Computed values

When SnHfSiGeO7 in P1 (-1.2% uniaxial strain along [001]) is calculated with r2SCAN, the lowest zone-center optical phonon frequency (negative if imaginary) is 68.07 1/cm, the mean electronic dielectric constant ε∞ is 3.970 and the long-wavelength refractive index n∞ averaged over polarisation directions is 1.992.
We ran MACE-MPA-0 (machine-learned potential) on BiSnAu in No. 216 and found that its lowest zone-center optical phonon frequency (negative if imaginary) is 74.77 1/cm.
We ran MACE-MPA-0 (machine-learned potential) on Sn4Ni2Pd in No. 166 (at 8 GPa) and found that its lowest zone-center optical phonon frequency (negative if imaginary) is 86.02 1/cm.
We ran SevenNet-0 (machine-learned potential) on BaO (baria) in No. 194 and found that its lowest zone-center optical phonon frequency (negative if imaginary) is 82.94 1/cm.
We ran HSE06 on Ag2RbFrTe2 in No. 164 (on the lattice of FrKAg2Te2) and found that its lowest zone-center optical phonon frequency (negative if imaginary) is 37.39 1/cm.
When Ti6Ga2C in Fm-3m is calculated with MACE-MPA-0 (machine-learned potential), the lowest zone-center optical phonon frequency (negative if imaginary) is 98.82 1/cm.
When InSrBa2O in No. 123 is calculated with MACE-MPA-0 (machine-learned potential), the lowest zone-center optical phonon frequency (negative if imaginary) is 46.72 1/cm.
When Ag2InGaSeTe3 in P1 (at 6 GPa) is calculated with PET-OMat-S (machine-learned potential), the lowest zone-center optical phonon frequency (negative if imaginary) is 16.04 1/cm.
We ran r2SCAN on AuCuHgGeS4 in I-4 (on the lattice of AuCuHgSiS4) and found that its lowest zone-center optical phonon frequency (negative if imaginary) is -26.11 1/cm.
When ordered Al0.5In0.5N in No. 115 is calculated with r2SCAN+D3(BJ), the lowest zone-center optical phonon frequency (negative if imaginary) is 210.3 1/cm, the mean electronic dielectric constant ε∞ is 5.620 and the long-wavelength refractive index n∞ averaged over polarisation directions is 2.371.
We ran r2SCAN on HfGe3O8 in Pm and found that its lowest zone-center optical phonon frequency (negative if imaginary) is 82.56 1/cm, its mean electronic dielectric constant ε∞ is 3.338 and its long-wavelength refractive index n∞ averaged over polarisation directions is 1.827.
When In3AlP3Sb in R3m (on the lattice of In3AlAs3Sb) is calculated with MACE-MPA-0 (machine-learned potential), the lowest zone-center optical phonon frequency (negative if imaginary) is 39.38 1/cm.
We ran HSE06 on Pt2FeMg in No. 123 (-0.5% biaxial strain in the (001) plane) and found that its lowest zone-center optical phonon frequency (negative if imaginary) is 76.81 1/cm.
When SrGe4Se5 in No. 71 is calculated with PET-MAD-S 1.6 (machine-learned potential), the lowest zone-center optical phonon frequency (negative if imaginary) is -109.6 1/cm.
When A15 AuNb3 (+3% biaxial strain in the (111) plane) is calculated with HSE06, the lowest zone-center optical phonon frequency (negative if imaginary) is 70.92 1/cm.
When CaY2TiO6 in R3 is calculated with r2SCAN, the lowest zone-center optical phonon frequency (negative if imaginary) is 153.4 1/cm, the mean electronic dielectric constant ε∞ is 4.206, the long-wavelength refractive index n∞ averaged over polarisation directions is 2.051 and the Δn (ne − no) is -0.063.
When CrB2 in P63/mmc is calculated with PET-OMat-S (machine-learned potential), the lowest zone-center optical phonon frequency (negative if imaginary) is 152.6 1/cm.
We ran PBEsol on Tl2Li3Br5 in No. 12 (+1% biaxial strain in the (001) plane, other dimensions held) and found that its lowest zone-center optical phonon frequency (negative if imaginary) is 28.25 1/cm, its mean electronic dielectric constant ε∞ is 4.093 and its long-wavelength refractive index n∞ averaged over polarisation directions is 2.023.
We ran PBEsol on Tl2HSBr in No. 99 (on the lattice of Tl2HSI) and found that its lowest zone-center optical phonon frequency (negative if imaginary) is -122.8 1/cm, its mean electronic dielectric constant ε∞ is 5.963 and its long-wavelength refractive index n∞ averaged over polarisation directions is 2.442.
When SBr in No. 41 (at 6 GPa) is calculated with r2SCAN+D3(BJ), the lowest zone-center optical phonon frequency (negative if imaginary) is 53.97 1/cm.
When AuAl in P-6m2 is calculated with HSE12s, the lowest zone-center optical phonon frequency (negative if imaginary) is 186.1 1/cm.
We ran r2SCAN on PtLaMgGe2 in No. 119 and found that its lowest zone-center optical phonon frequency (negative if imaginary) is 65.59 1/cm.
When Os2TiGe in No. 225 is calculated with r2SCAN, the lowest zone-center optical phonon frequency (negative if imaginary) is 188.2 1/cm.
We ran PET-OMat-S (machine-learned potential) on NbIrPb in F-43m and found that its lowest zone-center optical phonon frequency (negative if imaginary) is 153.9 1/cm.